Simulation summary

formula & symmetry & method & result \\
\hline
MgAgZn & P-6m2 & r2SCAN & unscreened plasma energy of the conduction electrons 7.59 eV; smallest principal value of unscreened ħω_p 6.79 eV; lowest-energy plasmon 10.50 eV; −ε$_1$/ε$_2$ at 633 nm 1.3; total solar absorptance of an opaque surface 21 %; luminous transmittance of a 10 nm thick film 24 % \\
LaMgGe & P4/nmm, no. 129 & r2SCAN & unscreened plasma energy of the conduction electrons 2.04 eV; smallest principal value of unscreened ħω_p 1.98 eV; lowest-energy plasmon 13.21 eV; total solar absorptance of an opaque surface 52 %; luminous transmittance of a 10 nm thick film 18 %; spectral width of the hyperbolic regime 0.00 eV \\
Ag$_6$Zn$_2$Al$_3$ & R$\bar{3}$m, no. 166 & r2SCAN & unscreened plasma energy of the conduction electrons 6.54 eV; smallest principal value of unscreened ħω_p 6.28 eV; lowest-energy plasmon 9.67 eV; −ε$_1$/ε$_2$ at 633 nm 1.5; total solar absorptance of an opaque surface 19 %; luminous transmittance of a 10 nm thick film 22 % \\
Nb$_2$Ni$_{12}$P$_7$ & P$\bar{6}$, no. 174 & r2SCAN & unscreened plasma energy of the conduction electrons 2.09 eV; smallest principal value of unscreened ħω_p 2.04 eV; lowest-energy plasmon 21.76 eV; total solar absorptance of an opaque surface 45 %; luminous transmittance of a 10 nm thick film 27 %; spectral width of the hyperbolic regime 0.00 eV \\